dipolar dissociation (DD) channel e⁻ + TaCl2Br → Br⁻ + [TaCl2]⁺ + e⁻ (gas phase)
functional: B2GP-PLYP-D3(BJ)//ωB97X-D3(BJ)
remark: not checked against measurements; a ground state's spin is unsure
thermochemical reaction threshold ΔE(0 K): 8.59 eV

the gas-phase dissociative ionization e⁻ + SeOBr2 → SeBr2 + O⁺ + 2 e⁻
functional: ωB97M-V//ωB97X-D3(BJ)
remark: not checked against measurements
thermochemical reaction threshold ΔE(0 K): 17.17 eV

the gas-phase dissociative ionization e⁻ + MoO(OMe)2 → Mo(OMe)2 + O⁺ + 2 e⁻
functional: B2GP-PLYP-D3(BJ)//ωB97X-D3(BJ)
remark: not checked against measurements; a ground state's spin is unsure
thermochemical reaction threshold ΔE(0 K): 20.65 eV

the gas-phase ion-pair formation e⁻ + Ta(SiCl3)Cl4 → Ta(SiCl3)Cl3⁺ (rearranged) + Cl⁻ + e⁻
functional: PBE0-D3(BJ)//ωB97X-D3(BJ)
remark: not checked against measurements
thermochemical reaction threshold ΔE(0 K): 7.46 eV

the gas-phase dissociative electron attachment e⁻ + HfF(NH2) → HfF + NH2⁻
functional: PBE0-D3(BJ)//ωB97X-D3(BJ)
remark: not checked against measurements; the spin-orbit correction may lower a closed shell slightly too much
thermochemical reaction threshold ΔE(0 K): 3.78 eV

the gas-phase dissociative ionization e⁻ + Ir(C5Me5)(CO) → Ir(CO)⁺ + C5Me5 + 2 e⁻
functional: B2GP-PLYP-D3(BJ)//ωB97X-D3(BJ)
remark: not checked against measurements; a ground state's spin is unsure
thermochemical reaction threshold ΔE(0 K): 12.28 eV

dissociative ionization of gaseous CH3I into CH3 + I⁺ + 2 e⁻ by electron impact
functional: r2SCAN-D4//ωB97X-D3(BJ)
thermochemical reaction threshold ΔE(0 K): 12.60 eV

dissociative electron attachment to gas-phase V(SH)4 forming SH⁻ and V(SH)3
functional: PBE0-D3(BJ)//ωB97X-D3(BJ)
remark: not checked against measurements
thermochemical reaction threshold ΔE(0 K): 0.37 eV

gas-phase dissociative ionization e⁻ + Zr(MeCp)2Me(OMe) → Zr(MeCp)2Me + OCH3⁺ (rearranged) + 2 e⁻
functional: B2GP-PLYP-D3(BJ)//ωB97X-D3(BJ)
remark: not checked against measurements
thermochemical reaction threshold ΔE(0 K): 11.64 eV

gas-phase dissociative electron attachment e⁻ + SiMe(OMe)2 → Si(OMe)2 + CH3⁻
functional: ωB97M-V//ωB97X-D3(BJ)
remark: not checked against measurements
thermochemical reaction threshold ΔE(0 K): 1.50 eV

gas-phase dissociative ionization e⁻ + AlMe2Cl → AlMeCl⁺ + CH3 + 2 e⁻
functional: ωB97M-V//ωB97X-D3(BJ)
remark: not checked against measurements
thermochemical reaction threshold ΔE(0 K): 10.45 eV

the gas-phase ion-pair formation e⁻ + C2H5I → CH2I⁺ + CH3⁻ + e⁻, parent molecule: iodoethane
functional: ωB97M-V//ωB97X-D3(BJ)
remark: not checked against measurements
thermochemical reaction threshold ΔE(0 K): 12.13 eV

gas-phase DEA reaction AlCl2(OSiH3) + e⁻ → AlCl(OSiH3) + Cl⁻
functional: CCSD(T)//ωB97X-D3(BJ)
remark: not checked against measurements
thermochemical reaction threshold ΔE(0 K): 1.50 eV

the gas-phase dissociative electron attachment e⁻ + AlMe2(OAc) → AlMe2⁻ + OAc
functional: B2GP-PLYP-D3(BJ)//ωB97X-D3(BJ)
remark: not checked against measurements
thermochemical reaction threshold ΔE(0 K): 5.16 eV

gas-phase DEA reaction TeOF + e⁻ → TeO + F⁻
functional: CCSD(T)//ωB97X-D3(BJ)
remark: not checked against measurements
thermochemical reaction threshold ΔE(0 K): 0.39 eV

gas-phase DEA reaction SiFI + e⁻ → SiI + F⁻
functional: PBE0-D3(BJ)//ωB97X-D3(BJ)
remark: not checked against measurements
thermochemical reaction threshold ΔE(0 K): 2.71 eV